First-principles data

r2SCAN with HSE06 band edges gives a substitutional magnesium impurity at the gallium site (Mg_Ga) in ordered Ga0.5Al0.5F3 (space group R-3) (remark: further charges may be stable) a zero phonon line (electron capture at charge 0) of 5.71 eV, a relaxation energy (electron capture at charge 0) of 2.17 eV, a mean phonon energy (electron capture at charge 0) of 53 meV, a lower bound on the Huang Rhys factor (electron capture at charge 0) of 40.8, a classical barrier to nonradiative capture (electron capture at charge 0) of 1.45 eV and an emission peak if radiative (electron capture at charge 0) of 3.54 eV.
r2SCAN with HSE06 band edges predicts that a substitutional nitrogen impurity at the oxygen site (N_O) in ordered In1.5Ga0.5O3 (space group R-3) (site (0.02, 0.2, 0.4), multiplicity 18, Wyckoff letter f) (remark: further charges may be stable) has a zero phonon line (hole capture at charge -1) of 2.04 eV, a relaxation energy (hole capture at charge -1) of 0.77 eV, a mean phonon energy (hole capture at charge -1) of 47 meV, a lower bound on the Huang Rhys factor (hole capture at charge -1) of 16.4, a classical barrier to nonradiative capture (hole capture at charge -1) of 0.52 eV and an emission peak if radiative (hole capture at charge -1) of 1.27 eV.
r2SCAN with HSE06 band edges gives Mg on Na's site in Na2Te2O5 (space group C2/c) (site 8f at 0.05 0.02 0.41) a zero phonon line (hole capture at charge 0) of 2.91 eV, a relaxation energy (hole capture at charge 0) of 1.79 eV, a mean phonon energy (hole capture at charge 0) of 43 meV, a lower bound on the Huang Rhys factor (hole capture at charge 0) of 41.8, a classical barrier to nonradiative capture (hole capture at charge 0) of 0.18 eV and an emission peak if radiative (hole capture at charge 0) of 1.12 eV.
r2SCAN with HSE06 band edges gives a substitutional beryllium impurity at the boron site (Be_B) in calcite-type scandium borate (remark: further charges may be stable) a zero phonon line (electron capture at charge 0) of 4.90 eV, a relaxation energy (electron capture at charge 0) of 1.37 eV, a mean phonon energy (electron capture at charge 0) of 70 meV, a lower bound on the Huang Rhys factor (electron capture at charge 0) of 19.5, a classical barrier to nonradiative capture (electron capture at charge 0) of 2.26 eV and an emission peak if radiative (electron capture at charge 0) of 3.52 eV.